Computed values

Within HSE06 on r²SCAN geometries, a hydroxyl's O at interstitial H (charge +1) in InGaZnO$_{4}$ (amorphous) (remark: such values missed their lab check; a learned potential made the glass; some sites aren't minima in HSE06; some sites include a lasting rearrangement of the glass) is found to have a size of the quadrupole coupling C_Q of ¹⁷O (mean over 66 sites) of 5.66 MHz, a size of the quadrupole coupling C_Q of ¹⁷O (lowest of 66 sites) of 3.76 MHz, a size of the quadrupole coupling C_Q of ¹⁷O (highest of 66 sites) of 8.00 MHz and a scatter (1σ) of the size of the quadrupole coupling C_Q of ¹⁷O (over 66 sites) of 0.96 MHz.

A Cu substitutional on Al ($\mathrm{Cu_{Al}}$) in GaAl$_{3}$P$_{4}$ [#215] (an ordered alloy) was studied in hybrid DFT (HSE06) (remark: this method missed its lab check on levels), where its emission width at 300 K (electron capture at charge -1) equals 0.25 eV.

Within BEEF-vdW on rev-vdW-DF2 geometries, an ordered monolayer of the phosphonic acid C8H19O3P (R-PO(OH)2 → RPO3H* + ½ H2, R = octyl) on bare Ru(10-10) (3.49 molecules per nm², 2 per cell) (remark: not checked against measurements) is found to have a reaction energy per molecule (from the uncoated surface and the gas, negative if favourable) of -2.34 eV and a work function of the uncoated surface of 4.95 eV.

The Si–P complex ($\mathrm{Si_{In}}$–$\mathrm{P_{In}}$) in InP (charge +2, spin 1/2, about Cs symmetry, nucleus: P with 3 P at 2.24 to 2.25 Å, part of the defect, 2.8 Å from the atom with the most spin) was studied in PBEsol on HSE06 geometries, where its net spin on the atom (in its Voronoi cell) equals 0.193 electrons.